When GaAlN2 (gallium aluminum nitride) (space group No. 8) is calculated with HSE06@PBE, the calculated energy band gap is 4.27 eV.
We ran DFT (r2SCAN) on GeO4Si (space group No. 65) and found that its cell volume per atom is 8.5 Å3/atom.
We ran DFT-PBEsol on GeHfO8TiZr (space group No. 6) and found that its cell length a is 4.667 Å, its unit-cell parameter b is 3.090 Å, its c-axis lattice parameter is 9.378 Å and its β angle of the conventional unit cell is 90.56 deg.
We ran DFT (LDA) on the Cl_{S} defect (next to 3 Mo) in TiMoS4 (titanium molybdenum sulfide) (space group No. 187) (25% Cl-doped) (remark: doubtful) and found that its density of states within about 0.4 eV of the Fermi energy is 0.614 states/eV per atom.
We ran DFT-PBEsol on the (001) surface of HfZr2N3 (space group Immm) (19.3 Å film) and found that its mean distance to the closest neighbouring atom is 2.216 Å, its separation of the film's two opposite outermost atomic planes is 17.42 Å and its shortest interatomic contact is 2.139 Å.
We ran r2SCAN+D3(BJ) on a sheet of GaAlTe2 (space group P3m1) (1 layer) (remark: doubtful) and found that its ionization energy is 5.30 eV.
When the Ni_{Ir} defect (site 2 of 2) in PaIr3 intermetallic (space group No. 123) ((001)-oriented, in-plane biaxial strain of +2.4%, 1 of 24 sites doped) is calculated with DFT-PBEsol, the energy of substitution is 0.56 eV.
We ran DFT-PBEsol on the (001) facet of diamond cubic Si (space group No. 227) (hydrogen-terminated film, 13.6 Å thick) and found that its film thickness t between the outermost non-hydrogen atom centers is 12.18 Å and its smallest separation between two non-hydrogen atoms is 2.342 Å.
When Mn2Co intermetallic (space group No. 69) is calculated with DFT-PBEsol, the net magnetization is 1.22 μB per atom.
We ran r2SCAN+rVV10 on C substituting for P (next to 6 Mn and 3 Ni) in MnNiP (space group P-62m) (1 in 9) (remark: doubtful: it includes the strain energy of another functional's geometry) and found that its energy of substitution is 2.76 eV.
We ran DFT-PBE on the (11-20) facet of AlBN2 (space group No. 160) (film thickness 4.3 Å) and found that its surface energy is 1.57 J m⁻².
We ran DFT-PBEsol on the F_{O} defect in rutile O2Ru (1 in every 16 substituted) (remark: doubtful: the average over energy may be far from the value at the Fermi level itself, and can even change the other way) and found that its density of states within about 0.4 eV of the Fermi energy is 0.620 states/eV per atom.